DFT results

HSE06 gives the (Cl_{O}–Y_{Zr}) defect complex in baddeleyite (ZrO₂) (charge +1, spin 1/2, on the O site with 3 Zr at a mean 2.09 Å, about C1 symmetry, nucleus: Cl with 2 O at 2.37 to 2.70 Å, 3 Zr at 2.47 to 3.03 Å and 1 Y at 2.74 Å, part of the defect, 2.37 Å from the atom with the most spin) (remark: this charge is never the stable one; the sign means little, as η is near 1) a quadrupole coupling eQVzz/h of ³⁵Cl of -19.1 MHz and a field-gradient asymmetry η of 0.96.